DFT results

## the reaction CNH* → NH* + C* on Al-terminated θ-CuAl2(001)
rev-vdW-DF2 results
transition-state C–N bond length for the bond being broken: 2.17 Å
magnitude of the imaginary vibrational wavenumber at the saddle point, slab kept rigid: 359 1/cm
net QTAIM charge on the adsorbate in the transition state: -3.06 e
ZPE correction to the forward barrier: -0.07 eV

## dissociation step *CH3N(CH3)CCH → *N(CH3)2 + *CHC on the (110) facet of NiAl terminated by both Al and Ni
rev-vdW-DF2 results
transition-state C–N bond length for the bond being broken: 2.40 Å
magnitude of the imaginary vibrational wavenumber at the saddle point, slab kept rigid: 91 1/cm
net QTAIM charge on the adsorbate in the transition state: -1.81 e
ZPE correction to the forward barrier: -0.12 eV